Calculated properties

With DFT (r2SCAN), we obtain for the L12 Ni$_{3}$Ga(110) surface a work function of 4.3 eV.